DFT results

According to r2SCAN, Sc4SiS2 (Cmcm, orthorhombic) has a plasma energy of 2.38 eV, a root-mean-square Fermi velocity of 2.53 ×10⁵ m/s, a ρλ of 23.6 ×10⁻¹⁶ Ω m², a minimum plasma energy ħω_p of 1.95 eV, an ω_p,max of 2.71 eV and a ρλ product along the best axis of 18.6 ×10⁻¹⁶ Ω m². According to r2SCAN, Au3Ag3Mg2 (Immm, orthorhombic) has a plasma energy of 6.95 eV, a root-mean-square Fermi velocity of 10.9 ×10⁵ m/s, a ρλ of 11.4 ×10⁻¹⁶ Ω m², a minimum plasma energy ħω_p of 6.63 eV, an ω_p,max of 7.16 eV and a ρλ product along the best axis of 10.7 ×10⁻¹⁶ Ω m². According to r2SCAN, GaZn2Sc2 (P4/mbm, tetragonal) has a plasma energy of 3.99 eV, a root-mean-square Fermi velocity of 4.39 ×10⁵ m/s, a ρλ of 14.5 ×10⁻¹⁶ Ω m², a minimum plasma energy ħω_p of 3.79 eV, an ω_p,max of 4.08 eV and a ρλ product along the best axis of 13.2 ×10⁻¹⁶ Ω m². According to r2SCAN, NiCd (Fd-3m) has a plasma energy of 4.60 eV, a root-mean-square Fermi velocity of 4.54 ×10⁵ m/s, a ρλ of 13.5 ×10⁻¹⁶ Ω m² and a transport spin polarization of 72 %. According to r2SCAN, ZnCu3Y2Ge4 (P-4m2, tetragonal) has a plasma energy of 4.24 eV, a root-mean-square Fermi velocity of 7.30 ×10⁵ m/s, a ρλ of 21.9 ×10⁻¹⁶ Ω m², a minimum plasma energy ħω_p of 2.39 eV, an ω_p,max of 4.91 eV and a ρλ product along the best axis of 17.3 ×10⁻¹⁶ Ω m². At the r2SCAN level, Zr4Fe2Ga5 (P2/m) shows a plasma energy of 3.18 eV, a root-mean-square Fermi velocity of 3.85 ×10⁵ m/s, a ρλ of 19.8 ×10⁻¹⁶ Ω m², a minimum plasma energy ħω_p of 2.53 eV, an ω_p,max of 3.97 eV and a ρλ product along the best axis of 13.4 ×10⁻¹⁶ Ω m². According to r2SCAN, WV3Hf2 (R-3m, rhombohedral) has a plasma energy of 3.50 eV, a root-mean-square Fermi velocity of 2.31 ×10⁵ m/s, a ρλ of 9.84 ×10⁻¹⁶ Ω m², a minimum plasma energy ħω_p of 3.39 eV, an ω_p,max of 3.72 eV and a ρλ product along the best axis of 8.41 ×10⁻¹⁶ Ω m². At the r2SCAN level, Al4ZnCu3Sr2 (P-4m2, tetragonal) shows a plasma energy of 5.39 eV, a root-mean-square Fermi velocity of 6.87 ×10⁵ m/s, a ρλ of 12.0 ×10⁻¹⁶ Ω m², a minimum plasma energy ħω_p of 4.49 eV, an ω_p,max of 5.79 eV and a ρλ product along the best axis of 10.2 ×10⁻¹⁶ Ω m².